Formula	System	Theory	Remark	Binding energy (positive if bound) relative to a free H atom (Fermi level at the VBM of amorphous InGaZnO4) [eV]
N substituting for O together with added H near the amorphous SiO<sub>2</sub>/amorphous InGaZnO<sub>4</sub> interface (structural model 2)	1.8 Å from interface 1 on the amorphous SiO<sub>2</sub> side	hybrid DFT (HSE06)	one site in one model; the passivant doesn't stay bonded at the defect; includes a wider rearrangement of the stack; an unsure charge correction; not checked against measurements	6.04